{"formula": "YB2C2", "sg": "P4/mbm", "case": "wavelength: 633, thickness: 10", "xc": "r2SCAN", "redness (a*)": 16, "b*": 8, "metric chroma (C*)": 18, "planar-surface α_s [%]": 48, "T_vis (daylight, 10 nm thick film) [%]": 65, "width of the energy window where the principal components of Re ε differ in sign [eV]": 0.13}
{"formula": "iodine pentoxide (I2O5)", "sg": "P21", "xc": "r2SCAN+D4", "average volume per atom [Å3/atom]": 15.5}
{"formula": "Ba8Co8O23", "sg": "P63/mmc", "xc": "r2SCAN+U", "remark": "the magnetic order is undecided", "maximum local moment m_max [μB]": 2.88, "J_s [T]": 0.31}
{"formula": "AgSO4", "sg": "P-1", "xc": "r2SCAN", "average volume per atom [Å3/atom]": 13.7}
{"formula": "LiLaGdSbTe2", "sg": "Cmcm", "xc": "r2SCAN", "average volume per atom [Å3/atom]": 29.9}
{"formula": "ThNiCu", "sg": "P6/mmm", "xc": "r2SCAN", "total magnetic moment per atom [μ_B/atom]": 0.00}
{"formula": "Rb2NaAuF6", "sg": "Fm-3m", "xc": "r2SCAN", "total magnetic moment per atom [μ_B/atom]": 0.00}
{"formula": "Zn2Ni3OsO8", "sg": "R-3m", "xc": "r2SCAN", "ρ [g/cm3]": 7.06, "formation energy ΔE_cp relative to the most competing phases [meV atom⁻¹]": 3, "E_coh [eV atom⁻¹]": 4.71, "density of states at the Fermi level [per eV per atom]": 0.26}
{"formula": "NaCa3S2Br3", "sg": "P3m1", "xc": "r2SCAN+rVV10", "total magnetic moment per atom [μ_B/atom]": 0.00}
{"formula": "CsRb3O2", "sg": "P-4m2", "xc": "r2SCAN", "average volume per atom [Å3/atom]": 27.0}
{"formula": "NaCl-type magnesium polonide", "xc": "HSEsol", "total magnetic moment per atom [μ_B/atom]": 0.00}
{"formula": "AgAuIn2Te4", "sg": "P21", "xc": "r2SCAN+rVV10", "enthalpy of formation [eV atom⁻¹]": -0.27}